Simulation summary

Q: What does r2SCAN ΔSCF on r2SCAN+rVV10 geometries give for a Ru atom (in a molecule with no bond to the surface; bonded to 10 C) of intact adsorbed (2,4-dimethylpentadienyl)(ethylcyclopentadienyl)ruthenium on NH2- and NH-covered beta-phase Si3N4(0001) (6.0 and 6.0 per nm², respectively) (0.67 nm⁻² coverage) (remark: not checked against measurements; less sure for a transition metal in a compound)?
A: The core-level Ru 3d5/2 binding-energy shift (relative to Ru bonded to 10 C in gaseous Ru(EtCp)(dmpd)) is -0.59 eV, the initial-state part of the Ru 3d5/2 shift (relative to Ru bonded to 10 C in gaseous Ru(EtCp)(dmpd)) is 0.09 eV and the final-state (screening) part of the Ru 3d5/2 shift (relative to Ru bonded to 10 C in gaseous Ru(EtCp)(dmpd)) is -0.68 eV.